First-principles data

We ran PBEsol ΔSCF on r2SCAN+rVV10 geometries on a surface Ir atom (bonded to H and 9 Ir, and to Si of the adsorbate; 1.1 Å below the adsorbate-free surface's top heavy atom) beside reacted SiH2 (split into SiH (on Ir and O) and H (on Ir)) on (2×2) phase of fcc-site O on Ir(111) at 1/4 ML coverage (coverage 0.98 per nm²) (remark: its lab check passed, but had no case like this; other products may be lower) and found that its iridium 4f7/2 electron binding energy below the Fermi level after calibration against a single experimental peak is 60.59 eV and its binding energy offset of the iridium 4f7/2 photoemission peak from the substrate's own peak is -0.22 eV.